Simulation summary

CsCl-type MnNi, Pt incorporated on the Mn sublattice (Pt_Mn), 1 in 16 by r2SCAN+rVV10 => substitutional energy 0.1 eV
CuSc4YS8 (space group No. 160), As incorporated on the S sublattice (As_S) (next to 1 Cu and 3 Sc), 1 in 16 by r2SCAN+D3(BJ)-ATM => substitutional energy 2.9 eV